{"compound": "gas-phase reaction TaO(NMe2)3 → Ta(O)H(NMe2)2 + MeN=CH2", "method": "PBE0-D3(BJ)", "imaginary frequency of the transition state (absolute value) [cm-1]": 180, "breaking C-H bond length in the transition state [Å]": 2.023, "breaking Ta-N bond length in the transition state [Å]": 2.352, "TS Ta-H bond distance (bond being made) [Å]": 1.878}
{"compound": "conversion of surface-bound Me-amd and H₂O into surface-bound HMe-amd and OH on ruthenium (10-11)", "system": "HMe-amd: N,N'-dimethylacetamidine, Me-amd: N,N'-dimethylacetamidinate", "method": "rev-vdW-DF2", "remark": "not checked against measurements", "energy change of the surface reaction, each species adsorbed on its own [eV]": -0.33}